DFT results

r²SCAN predicts that a manganese atom occupying a niobium lattice site in C1 Nb1 in Fm-3m (rich limits from the elemental reference phases or the onset of spontaneous vacancy formation, neglecting secondary compound phases) (remark: not checked against measurements) has a defect formation energy of dissolved Mn, Nb-rich chemical potentials, bulk Mn reference of 0.81 eV and a defect formation energy of dissolved Mn, C-rich chemical potentials, bulk Mn reference of 0.75 eV. r2SCAN molecular dynamics predicts that the recoil ejection of Cl from the surface of rearranged form of bare β-Ga2O3(010), then modified (O replaced by 2 Cl: 0.7 per nm²) (kick along the outward normal to the Cl atom, which has 2 Cl-Ga bonds to the surface and is outermost, 1.37 nm² cell at 0 K, one trajectory after a recoil of 5.854 eV) has an attractive force drawing Cl back to the surface after 9.45 fs of 2.10 eV/Å, an attractive force drawing Cl back to the surface after 20.18 fs of 2.10 eV/Å, an attractive force drawing Cl back to the surface after 32.43 fs of 1.69 eV/Å, an attractive force drawing Cl back to the surface after 44.01 fs of 1.35 eV/Å, an attractive force drawing Cl back to the surface after 59.67 fs of 0.97 eV/Å and an attractive force drawing Cl back to the surface after 77.21 fs of 0.68 eV/Å.